Simulation summary

| crystal | space group | system | theory | remark | surface energy [J/m²] |
|---|---|---|---|---|---|
| W3B2 | P4/mbm, No. 127 | (101) surface, 5.6 Å thick film | PBEsol | - | 3.6 |
| Co6BSn2 | Fm-3m, No. 225 | (111) surface, 8.6 Å thick film | SevenNet-0 (machine-learned potential) | - | 1.4 |
| Ti3Sn | I4/mmm, No. 139 | (100) surface, 6.0 Å thick film | optPBE-vdW | doubtful: it includes the strain energy of another functional's geometry | 1.7 |
| Cs2WO2F4 | C2/m, No. 12 | (010) surface, 12.3 Å thick film | PBEsol | - | 0.2 |
| K4PdAs2 | R-3m, No. 166 | (11-20) surface, 8.3 Å thick film | PBEsol | - | 0.3 |
| Li2ZnSi | P6_3/mmc, No. 194 | (0001) surface, 4.1 Å thick film | LDA | doubtful: it includes the strain energy of another functional's geometry | 0.5 |
| hexagonal YH3O3 | P63/m | (0001) surface, 3.5 Å film | r2SCAN | - | 0.3 |
| Y3PBi2 | P-3m1 | (10-10) surface, 7.3 Å film | PET-OMAD-S (machine-learned potential) | - | 1.1 |
| V2Ni3 | Cmcm, No. 63 | (001) surface, 8.2 Å thick film | r2SCAN | - | 2.4 |
| TiNiGe2 | P4/nmm, No. 129 | (100) surface, 7.4 Å thick film | MACE-MPA-0 (machine-learned potential) | - | 1.5 |
| orthorhombic SrCuO2 | - | (100) surface, 7.2 Å thick film | HISS | doubtful: it includes the strain energy of another functional's geometry | 1.0 |
| YPtPdIn | F-43m, No. 216 | (110) surface, 7.1 Å thick film | r2SCAN+SOC | - | 1.1 |